Simulation summary

According to r²SCAN, an O atom (bonded to 1 In, 1 Ga and 1 Zn; to 2 In, 1 Ga and 1 Zn without the defect; 3.15 Å from the defect) at an O vacancy (charge 0; the missing O was bonded to 1 In, 1 Ga and 1 Zn; nearest metals Zn at 1.3 Å, Ga at 2.0 Å, In at 2.4 Å, Ga at 3.2 Å and Ga at 3.5 Å) in amorphous InGaZnO4 (cooled at 270 K/ps) (remark: not checked against measurements; a learned potential made the glass; with the core hole its sign may differ) has an initial-state ΔBE(O 1s) vs. the O mean in the defect-free film of 0.09 eV and an O 1s binding energy shift in the initial-state approximation, relative to the same atom without the defect of 0.19 eV.
According to r²SCAN, an O atom (bonded to 1 In, 1 Ga and 2 Zn; 3.64 Å from the defect) at an O vacancy holding two H (charge +2; as one H on metal and a hydroxyl; the missing O was bonded to 4 In; nearest metals In at 2.0 Å, In at 2.2 Å, In at 2.3 Å, In at 2.5 Å and Ga at 3.5 Å) in amorphous InGaZnO_x (In/Ga/Zn molar ratio 3/1/2) (remark: not checked against measurements; a learned potential made the glass; includes a lasting rearrangement of the glass; without the cell's charged background, about 0.2 eV higher per unit of positive charge; with the core hole its sign may differ) has an initial-state ΔBE(O 1s) vs. the O mean in the defect-free film of 0.85 eV and an O 1s binding energy shift in the initial-state approximation, relative to the same atom without the defect of 0.09 eV.
At the r²SCAN level, an O atom (bonded to 1 In and 3 Zn; 3.12 Å from the defect) at an O vacancy (charge 0; the missing O was bonded to 1 In, 1 Ga and 2 Zn; nearest metals In at 1.5 Å, Ga at 1.8 Å, Zn at 1.8 Å, Zn at 2.8 Å and Ga at 3.7 Å) in amorphous InGaZnO_x (In/Ga/Zn molar ratio 2/1/1) (remark: not checked against measurements; a learned potential made the glass; with the core hole its sign may differ) shows an initial-state ΔBE(O 1s) vs. the O mean in the defect-free film of -0.02 eV and an O 1s binding energy shift in the initial-state approximation, relative to the same atom without the defect of -0.11 eV.
According to r²SCAN, an O atom (bonded to 4 In; 2.67 Å from the defect) at an O vacancy holding one H (charge +1; as H on metal; the missing O was bonded to 4 In; nearest metals In at 2.0 Å, In at 2.4 Å, In at 2.5 Å, In at 2.6 Å and In at 3.2 Å) in amorphous indium gallium oxide with an atomic In:Ga ratio of 3:1 (remark: not checked against measurements; a learned potential made the glass; without the cell's charged background, about 0.2 eV higher per unit of positive charge; with the core hole its sign may differ) has an initial-state ΔBE(O 1s) vs. the O mean in the defect-free film of -0.29 eV and an O 1s binding energy shift in the initial-state approximation, relative to the same atom without the defect of -0.07 eV.
At the r²SCAN level, an O atom (bonded to 1 In and 3 Zn; 3.90 Å from the defect) at an O vacancy holding two H (charge +2; as one H on metal and a hydroxyl; the missing O was bonded to 1 In, 1 Ga and 2 Zn; nearest metals In at 2.0 Å, Zn at 2.2 Å, Zn at 2.4 Å, Ga at 2.6 Å and Zn at 3.5 Å) in amorphous InGaZnO_x (In/Ga/Zn molar ratio 1/1/2) (remark: not checked against measurements; a learned potential made the glass; includes a lasting rearrangement of the glass; without the cell's charged background, about 0.2 eV higher per unit of positive charge; with the core hole its sign may differ) shows an initial-state ΔBE(O 1s) vs. the O mean in the defect-free film of 0.17 eV and an O 1s binding energy shift in the initial-state approximation, relative to the same atom without the defect of 0.02 eV.
At the r²SCAN level, an O atom (bonded to 2 Ga and 1 Zn; 3.13 Å from the defect) at interstitial H (charge -1; as a hydroxyl; nearest metals Zn at 2.4 Å, Ga at 2.5 Å, Zn at 2.6 Å, Ga at 2.7 Å and Zn at 2.7 Å) in amorphous InGaZnO_x (In/Ga/Zn molar ratio 1/2/1) (remark: not checked against measurements; a learned potential made the glass; it may ionize in a larger cell; metals trap two of the electrons, and in HSE06 such forms are almost never as stable as charge +1; without the cell's charged background, about 0.2 eV higher per unit of positive charge; with the core hole its sign may differ) shows an initial-state ΔBE(O 1s) vs. the O mean in the defect-free film of 0.02 eV and an O 1s binding energy shift in the initial-state approximation, relative to the same atom without the defect of 0.00 eV.
At the r²SCAN level, an O atom (bonded to 2 In, 1 Ga and 1 Zn; 3.22 Å from the defect) at interstitial H (charge -1; as H on metal; nearest metals In at 1.7 Å, In at 2.1 Å, In at 3.1 Å, Ga at 3.2 Å and Ga at 3.4 Å) in amorphous InGaZnO_x (In/Ga/Zn molar ratio 4/1/1) (remark: not checked against measurements; a learned potential made the glass; usually not the lowest form at this charge; without the cell's charged background, about 0.2 eV higher per unit of positive charge; with the core hole its sign may differ) shows an initial-state ΔBE(O 1s) vs. the O mean in the defect-free film of -0.04 eV and an O 1s binding energy shift in the initial-state approximation, relative to the same atom without the defect of -0.31 eV.
According to r²SCAN, an O atom (bonded to 2 Ga and 1 Zn; 2.91 Å from the defect) at interstitial H (charge -1; as H on metal; nearest metals Ga at 1.6 Å, Zn at 2.0 Å, Ga at 2.6 Å, Ga at 2.9 Å and Ga at 3.0 Å) in amorphous In-Ga-Zn oxide (In:Ga:Zn = 1:3:2) (remark: not checked against measurements; a learned potential made the glass; usually not the lowest form at this charge; without the cell's charged background, about 0.2 eV higher per unit of positive charge; with the core hole its sign may differ) has an initial-state ΔBE(O 1s) vs. the O mean in the defect-free film of 0.14 eV and an O 1s binding energy shift in the initial-state approximation, relative to the same atom without the defect of -0.10 eV.
At the r²SCAN level, an O atom (bonded to 3 In and 1 Ga; 2.59 Å from the defect) at interstitial H (charge -1; as a hydroxyl; nearest metals Ga at 2.3 Å, In at 2.5 Å, In at 2.7 Å, In at 2.7 Å and In at 2.9 Å) in amorphous indium gallium oxide with an atomic In:Ga ratio of 1:1 (remark: not checked against measurements; a learned potential made the glass; metals trap two of the electrons, and in HSE06 such forms are almost never as stable as charge +1; without the cell's charged background, about 0.2 eV higher per unit of positive charge; with the core hole its sign may differ) shows an initial-state ΔBE(O 1s) vs. the O mean in the defect-free film of -0.34 eV and an O 1s binding energy shift in the initial-state approximation, relative to the same atom without the defect of -0.07 eV.
According to r²SCAN, an O atom (bonded to 2 In and 2 Ga; 3.50 Å from the defect) at interstitial H (charge -1; as H on metal; nearest metals Ga at 1.5 Å, In at 3.0 Å, In at 3.0 Å, Ga at 3.1 Å and Ga at 3.2 Å) in amorphous In-Ga oxide (In:Ga = 1:2) (remark: not checked against measurements; a learned potential made the glass; usually not the lowest form at this charge; without the cell's charged background, about 0.2 eV higher per unit of positive charge; with the core hole its sign may differ) has an initial-state ΔBE(O 1s) vs. the O mean in the defect-free film of -0.41 eV and an O 1s binding energy shift in the initial-state approximation, relative to the same atom without the defect of -0.01 eV.
At the r²SCAN level, an O atom (bonded to 2 Ga and 1 Zn; 2.70 Å from the defect) at an O vacancy holding two H (charge +2; as one H on metal and a hydroxyl; the missing O was bonded to 1 In and 2 Ga; nearest metals Ga at 2.0 Å, In at 2.0 Å, Ga at 2.5 Å, Zn at 3.5 Å and Ga at 3.5 Å) in amorphous InGaZnO_x (In/Ga/Zn molar ratio 2/3/1) (remark: not checked against measurements; a learned potential made the glass; without the cell's charged background, about 0.2 eV higher per unit of positive charge; with the core hole its sign may differ) shows an initial-state ΔBE(O 1s) vs. the O mean in the defect-free film of -0.12 eV and an O 1s binding energy shift in the initial-state approximation, relative to the same atom without the defect of 0.44 eV.